With LAK on r2SCAN geometries, we obtain for a Zn atom (neighbours O at 1.97, 1.97, 2.01 and 2.10 Å; nearest metal Ga at 3.11 Å; 3.7 Å from the defect) at an O vacancy holding one H (charge 0; as H on metal; the missing O was bonded to 2 Ga and 1 Zn; nearest metals Zn at 1.4 Å, Ga at 1.9 Å, Ga at 2.3 Å, Zn at 3.1 Å and Zn at 3.7 Å) in amorphous In-Ga-Zn-O (In:Ga:Zn = 1:3:2) (remark: not checked against measurements; a learned potential made the glass; the isotropic part lacks core polarization; this form is never the stable one in HSE06) a contact hyperfine coupling to the Zn-67 nucleus of 12.7 MHz, a ⁶⁷Zn hyperfine principal value (smallest in magnitude) of 11.7 MHz, an intermediate-magnitude principal value of the ⁶⁷Zn hyperfine tensor of 11.8 MHz and a principal value of A(⁶⁷Zn) with the largest magnitude of 14.7 MHz.
Calculations on a Zn atom (neighbours O at 1.90, 1.93, 1.99 and 2.17 Å; nearest metal Zn at 3.04 Å; 4.34 Å from the defect) at an O vacancy (charge +1; the missing O was bonded to 2 Ga and 1 Zn; nearest metals Ga at 1.8 Å, Zn at 2.2 Å, Ga at 2.3 Å, Zn at 3.1 Å and Ga at 3.1 Å) in amorphous In-Ga-Zn-O (In:Ga:Zn = 1:3:6) with LAK on r2SCAN geometries (remark: not checked against measurements; a learned potential made the glass; it may ionize in a larger cell; the isotropic part lacks core polarization; this form is never the stable one in HSE06) yield a contact hyperfine coupling to the Zn-67 nucleus of 14.1 MHz, a ⁶⁷Zn hyperfine principal value (smallest in magnitude) of 13.3 MHz, an intermediate-magnitude principal value of the ⁶⁷Zn hyperfine tensor of 13.8 MHz and a principal value of A(⁶⁷Zn) with the largest magnitude of 15.4 MHz.
With HSE06 on r2SCAN geometries, we obtain for a Zn atom (neighbours O at 2.03, 2.03, 2.03 and 2.18 Å; H at 1.81 Å; nearest metal Ga at 3.03 Å; 1.81 Å from the defect) at interstitial H (charge 0; as H on metal; nearest metals Zn at 1.7 Å, Zn at 1.8 Å, Ga at 3.2 Å, Ga at 3.3 Å and Ga at 3.3 Å) in amorphous oxide of Ga and Zn in the atomic ratio 1:1 (remark: a learned potential made the glass; the structure isn't a minimum in HSE06; the isotropic part lacks core polarization; this form is never the stable one in HSE06) a contact hyperfine coupling to the Zn-67 nucleus of 2.9 MHz, a ⁶⁷Zn hyperfine principal value (smallest in magnitude) of -2.4 MHz, an intermediate-magnitude principal value of the ⁶⁷Zn hyperfine tensor of -6.3 MHz and a principal value of A(⁶⁷Zn) with the largest magnitude of 17.4 MHz.
With r2SCAN, we obtain for a Zn atom (neighbours O at 1.90, 1.95, 2.02 and 2.41 Å; nearest metal Zn at 2.74 Å; 3.15 Å from the defect) at an O vacancy holding one H (charge 0; as H on metal; the missing O was bonded to 4 Zn; nearest metals Zn at 1.5 Å, Zn at 2.3 Å, Zn at 2.9 Å, Zn at 3.1 Å and Zn at 3.2 Å) in amorphous In-Ga-Zn-O (In:Ga:Zn = 1:1:4) (remark: not checked against measurements; a learned potential made the glass; it may ionize in a larger cell; the isotropic part lacks core polarization; this form is never the stable one in HSE06) a contact hyperfine coupling to the Zn-67 nucleus of 32.4 MHz, a ⁶⁷Zn hyperfine principal value (smallest in magnitude) of 28.1 MHz, an intermediate-magnitude principal value of the ⁶⁷Zn hyperfine tensor of 32.8 MHz and a principal value of A(⁶⁷Zn) with the largest magnitude of 36.1 MHz.
Calculations on a Zn atom (neighbours O at 1.94, 1.96 and 1.97 Å; nearest metal Ga at 2.81 Å; 2.0 Å from the defect) at an O vacancy (charge +1; the missing O was bonded to 1 In, 1 Ga and 1 Zn; nearest metals Ga at 1.5 Å, Zn at 2.0 Å, In at 2.4 Å, Zn at 3.0 Å and In at 3.6 Å) in amorphous InGaZnO4 of low density (5.24 g/cm³) with r2SCAN (remark: not checked against measurements; a learned potential made the glass; the isotropic part lacks core polarization; this form is never the stable one in HSE06) yield a contact hyperfine coupling to the Zn-67 nucleus of 121 MHz, a ⁶⁷Zn hyperfine principal value (smallest in magnitude) of 110 MHz, an intermediate-magnitude principal value of the ⁶⁷Zn hyperfine tensor of 119 MHz and a principal value of A(⁶⁷Zn) with the largest magnitude of 136 MHz.
Calculations on a Zn atom (neighbours O at 1.94, 1.95, 1.98 and 1.99 Å; nearest metal Ga at 3.03 Å; 4.55 Å from the defect) at an O vacancy (charge +1; the missing O was bonded to 1 Ga and 2 Zn; nearest metals Ga at 1.8 Å, Zn at 2.0 Å, Zn at 2.7 Å, Zn at 2.8 Å and Zn at 2.8 Å) in amorphous oxide of Ga and Zn in the atomic ratio 1:5 with HSE06 on r2SCAN geometries (remark: not checked against measurements; a learned potential made the glass; the isotropic part lacks core polarization; this form is never the stable one in HSE06) yield a contact hyperfine coupling to the Zn-67 nucleus of 7.5 MHz, a ⁶⁷Zn hyperfine principal value (smallest in magnitude) of 6.8 MHz, an intermediate-magnitude principal value of the ⁶⁷Zn hyperfine tensor of 7.2 MHz and a principal value of A(⁶⁷Zn) with the largest magnitude of 8.4 MHz.
With HSE06 on r2SCAN geometries, we obtain for a Zn atom (neighbours O at 2.00, 2.01, 2.05 and 2.08 Å; H at 1.68 Å; nearest metal Zn at 2.80 Å; 1.68 Å from the defect) at interstitial H (charge 0; as H on metal; nearest metals Zn at 1.7 Å, Zn at 2.0 Å, Zn at 2.2 Å, Zn at 2.7 Å and Zn at 2.8 Å) in amorphous oxide of In and Zn in the atomic ratio 1:3 (remark: a learned potential made the glass; the structure isn't a minimum in HSE06; the isotropic part lacks core polarization; this form is never the stable one in HSE06) a contact hyperfine coupling to the Zn-67 nucleus of -3.3 MHz, a ⁶⁷Zn hyperfine principal value (smallest in magnitude) of -6.9 MHz, an intermediate-magnitude principal value of the ⁶⁷Zn hyperfine tensor of 15.5 MHz and a principal value of A(⁶⁷Zn) with the largest magnitude of -18.5 MHz.
With r2SCAN, we obtain for a Zn atom (neighbours O at 1.89, 1.89 and 1.91 Å; H at 1.86 Å; nearest metal Zn at 3.04 Å; 1.86 Å from the defect) at an O vacancy holding two H (charge +1; as H2; the missing O was bonded to 2 In, 1 Ga and 1 Zn; nearest metals Zn at 2.3 Å, In at 2.3 Å, In at 2.5 Å, Ga at 2.5 Å and In at 3.3 Å) in amorphous In-Ga-Zn-O (In:Ga:Zn = 1:2:1) (remark: not checked against measurements; a learned potential made the glass; the isotropic part lacks core polarization; this form is never the stable one in HSE06) a contact hyperfine coupling to the Zn-67 nucleus of 60.3 MHz, a ⁶⁷Zn hyperfine principal value (smallest in magnitude) of 52.7 MHz, an intermediate-magnitude principal value of the ⁶⁷Zn hyperfine tensor of 54.5 MHz and a principal value of A(⁶⁷Zn) with the largest magnitude of 73.6 MHz.
Calculations on a Zn atom (neighbours O at 1.95, 2.10 and 2.16 Å; nearest metal Ga at 2.85 Å; 3.02 Å from the defect) with the most spin in its sphere at an O vacancy holding one H (charge 0; as H on metal; the missing O was bonded to 1 Ga and 3 Zn; nearest metals Ga at 1.8 Å, Zn at 2.1 Å, Zn at 2.2 Å, Zn at 3.0 Å and Ga at 3.3 Å) in amorphous oxide of Ga and Zn in the atomic ratio 1:2 with HSE06 on r2SCAN geometries (remark: not checked against measurements; a learned potential made the glass; the isotropic part lacks core polarization; this form is never the stable one in HSE06) yield a contact hyperfine coupling to the Zn-67 nucleus of 688 MHz, a ⁶⁷Zn hyperfine principal value (smallest in magnitude) of 676 MHz, an intermediate-magnitude principal value of the ⁶⁷Zn hyperfine tensor of 677 MHz and a principal value of A(⁶⁷Zn) with the largest magnitude of 710 MHz.
With HSE06 on r2SCAN geometries, we obtain for a Zn atom (neighbours O at 1.91, 1.95, 2.05 and 2.07 Å; nearest metal Ga at 3.08 Å; 4.02 Å from the defect) at interstitial H (charge 0; as H on metal; nearest metals Zn at 1.7 Å, Zn at 2.8 Å, Ga at 3.2 Å, Ga at 3.3 Å and Ga at 3.4 Å) in amorphous oxide of Ga and Zn in the atomic ratio 2:1 (remark: a learned potential made the glass; the isotropic part lacks core polarization; this form is never the stable one in HSE06) a contact hyperfine coupling to the Zn-67 nucleus of 1.2 MHz, a ⁶⁷Zn hyperfine principal value (smallest in magnitude) of -0.1 MHz, an intermediate-magnitude principal value of the ⁶⁷Zn hyperfine tensor of 0.4 MHz and a principal value of A(⁶⁷Zn) with the largest magnitude of 3.4 MHz.
With r2SCAN, we obtain for a Zn atom (neighbours O at 1.92, 1.94 and 1.96 Å; nearest metal Zn at 2.75 Å; 1.72 Å from the defect) at an O vacancy (charge +1; the missing O was bonded to 2 In and 2 Zn; nearest metals Zn at 1.7 Å, In at 2.3 Å, In at 2.8 Å, Zn at 3.1 Å and Ga at 3.1 Å) in amorphous In-Ga-Zn-O (In:Ga:Zn = 1:1:2) (remark: not checked against measurements; a learned potential made the glass; it may ionize in a larger cell; the isotropic part lacks core polarization; this form is never the stable one in HSE06) a contact hyperfine coupling to the Zn-67 nucleus of 182 MHz, a ⁶⁷Zn hyperfine principal value (smallest in magnitude) of 173 MHz, an intermediate-magnitude principal value of the ⁶⁷Zn hyperfine tensor of 175 MHz and a principal value of A(⁶⁷Zn) with the largest magnitude of 198 MHz.
With HSE06 on r2SCAN geometries, we obtain for a Zn atom (neighbours O at 1.85, 1.93 and 1.99 Å; nearest metal Zn at 2.96 Å; 1.96 Å from the defect) at an O vacancy (charge +1; the missing O was bonded to 1 Ga and 2 Zn; nearest metals Ga at 1.7 Å, Zn at 2.0 Å, Zn at 2.1 Å, Zn at 3.0 Å and Ga at 3.5 Å) in amorphous In-Ga-Zn oxide (In:Ga:Zn = 2:1:3) (remark: not checked against measurements; a learned potential made the glass; the isotropic part lacks core polarization; this form is never the stable one in HSE06) a contact hyperfine coupling to the Zn-67 nucleus of 40.5 MHz, a ⁶⁷Zn hyperfine principal value (smallest in magnitude) of 36.0 MHz, an intermediate-magnitude principal value of the ⁶⁷Zn hyperfine tensor of 37.6 MHz and a principal value of A(⁶⁷Zn) with the largest magnitude of 47.8 MHz.
Calculations on a Zn atom (neighbours O at 1.95, 2.02, 2.02 and 2.11 Å; H at 1.69 Å; nearest metal Zn at 2.95 Å; 1.69 Å from the defect) at interstitial H (charge 0; as H on metal; nearest metals Zn at 1.7 Å, Zn at 1.7 Å, Zn at 2.4 Å, Zn at 2.7 Å and Zn at 2.8 Å) in amorphous In-Zn oxide (In:Zn = 1:5) with r2SCAN (remark: a learned potential made the glass; the isotropic part lacks core polarization; this form is never the stable one in HSE06) yield a contact hyperfine coupling to the Zn-67 nucleus of -40.5 MHz, a ⁶⁷Zn hyperfine principal value (smallest in magnitude) of -22.4 MHz, an intermediate-magnitude principal value of the ⁶⁷Zn hyperfine tensor of -38.3 MHz and a principal value of A(⁶⁷Zn) with the largest magnitude of -60.8 MHz.
Calculations on a Zn atom (neighbours O at 1.93, 2.03, 2.05 and 2.10 Å; H at 1.76 Å; nearest metal In at 3.02 Å; 1.76 Å from the defect) at interstitial H (charge 0; as H on metal; nearest metals Zn at 1.8 Å, Zn at 1.8 Å, In at 3.0 Å, In at 3.1 Å and Zn at 3.2 Å) in amorphous oxide of In and Zn in the atomic ratio 1:2 with HSE06 on r2SCAN geometries (remark: a learned potential made the glass; the structure isn't a minimum in HSE06; the isotropic part lacks core polarization; this form is never the stable one in HSE06) yield a contact hyperfine coupling to the Zn-67 nucleus of -42.1 MHz, a ⁶⁷Zn hyperfine principal value (smallest in magnitude) of -27.4 MHz, an intermediate-magnitude principal value of the ⁶⁷Zn hyperfine tensor of -42.0 MHz and a principal value of A(⁶⁷Zn) with the largest magnitude of -56.9 MHz.
With LAK on r2SCAN geometries, we obtain for a Zn atom (neighbours O at 1.92, 1.92, 2.01 and 2.14 Å; H at 1.86 Å; nearest metal Ga at 2.88 Å; 1.86 Å from the defect) at interstitial H (charge 0; as H on metal; nearest metals Zn at 1.9 Å, Ga at 1.9 Å, Ga at 2.2 Å, Ga at 2.9 Å and Zn at 2.9 Å) in amorphous Ga-Zn oxide (Ga:Zn = 5:1) (remark: a learned potential made the glass; the isotropic part lacks core polarization; this form is never the stable one in HSE06) a contact hyperfine coupling to the Zn-67 nucleus of -22.5 MHz, a ⁶⁷Zn hyperfine principal value (smallest in magnitude) of -11.5 MHz, an intermediate-magnitude principal value of the ⁶⁷Zn hyperfine tensor of -25.9 MHz and a principal value of A(⁶⁷Zn) with the largest magnitude of -30.2 MHz.
With LAK on r2SCAN geometries, we obtain for a Zn atom (neighbours O at 1.89, 1.92 and 1.95 Å; nearest metal Zn at 2.77 Å; 1.81 Å from the defect) at an O vacancy (charge +1; the missing O was bonded to 1 In, 1 Ga and 2 Zn; nearest metals Zn at 1.8 Å, Zn at 1.8 Å, In at 2.6 Å, Ga at 2.9 Å and Zn at 3.5 Å) in amorphous In-Ga-Zn-O (In:Ga:Zn = 5:1:6) (remark: not checked against measurements; a learned potential made the glass; it may ionize in a larger cell; the isotropic part lacks core polarization; this form is never the stable one in HSE06) a contact hyperfine coupling to the Zn-67 nucleus of 166 MHz, a ⁶⁷Zn hyperfine principal value (smallest in magnitude) of 156 MHz, an intermediate-magnitude principal value of the ⁶⁷Zn hyperfine tensor of 158 MHz and a principal value of A(⁶⁷Zn) with the largest magnitude of 186 MHz.